optB88-vdW//rev-vdW-DF2 gives the decomposition of surface-bound CH₃CH₂I to surface-bound CH₂CH₂I and H on Ru(0001) with 2.0 coadsorbed CH₂CHCHCH₂ per nm² (1.02 nm² cell) (remark: the same calculation in rev-vdW-DF2 missed its lab check on clean surfaces' barriers; the saddle is mainly another motion than the bond's breaking; the clean surface's value is doubtful; further bonds break past the saddle; the top lies below the separated reactants or products) a transition-state energy relative to that on the clean surface, both referenced to the gas phase of 0.15 eV.
rev-vdW-DF2 gives the dissociation of adsorbed NH₃ into adsorbed NH₂ and H on the Ir(211) surface precovered with 1.6 MeCp ligands per nm² (1.82 nm² cell) (remark: this method missed its lab check on clean surfaces' barriers; the clean surface's cell may differ in width) a transition-state energy relative to that on the clean surface, both referenced to the gas phase of 0.31 eV.
rev-vdW-DF2 predicts that the reaction MoHCp(CO)3* + O* → MoHCp(CO)2* + CO2* on Mo(110) precovered with 11.4 O per nm² (1.75 nm² cell) (remark: this method missed its lab check on clean surfaces' barriers; the layer has a lower arrangement that the search missed; the barrier may be far too high, as the path may not begin at the reactant's lowest pose; the layer rearranges into a higher form than its reference, and a lower one may exist; the clean surface's cell may differ in width; the clean surface's value is doubtful) has a transition-state energy relative to that on the clean surface, both referenced to the gas phase of 4.44 eV.
RPBE//rev-vdW-DF2 gives the reaction Rh(EtCp)(CO)2* + H* → Rh(CO)2* + EtCpH* on Rh(111) precovered with 10.2 H per nm² (1.57 nm² cell, EtCpH: 1-ethylcyclopentadiene) (remark: the barrier may be too high, as the path starts above the reactants' lowest state; the clean surface's value is doubtful; the clean surface's cell may differ in width) a transition-state energy relative to that on the clean surface, both referenced to the gas phase of 0.91 eV.
rev-vdW-DF2 predicts that the reaction Ru(CO)4* → Ru(CO)3* + CO* on Ru/Si-terminated CsCl-type RuSi(110) precovered with 16.5 Ru per nm² (0.97 nm² cell) (remark: this method missed its lab check on clean surfaces' barriers; the program warned about an electronic state; the clean surface's value is doubtful) has a transition-state energy relative to that on the clean surface, both referenced to the gas phase of -2.38 eV.
RPBE//rev-vdW-DF2 gives Co(CH₂CHCH₂)(CO)₃* + H* → Co(CO)₃* + CH₃CHCH₂* over the Co/Si-terminated (100) face of CoSi at an initial H coverage of 15.4 nm⁻² (1.56 nm² cell) (remark: the clean surface's value is doubtful; the barrier may be too low, as DFT didn't follow the whole path; only an estimate, as no saddle converged; the clean surface's cell may differ in width; further bonds break past the saddle; it binds differently on the clean surface) a transition-state energy relative to that on the clean surface, both referenced to the gas phase of 1.59 eV.
RPBE//rev-vdW-DF2 predicts that the reaction SiH3CH3* → CH3* + SiH3* on Si-terminated CoSi2(111) precovered with 1.3 iPr-amd per nm² (1.49 nm² cell, iPr-amd: N,N'-diisopropylacetamidinate) (remark: the clean surface's cell may differ in width; it binds differently on the clean surface) has a transition-state energy relative to that on the clean surface, both referenced to the gas phase of 0.90 eV.